Calculated properties

[r²SCAN] Cr₂VTi₃N₆ (space group C2/m): mean distance from Cr to its 6 nearest neighbours = 2.081 Å, mean distance from V to its 6 nearest neighbours = 2.112 Å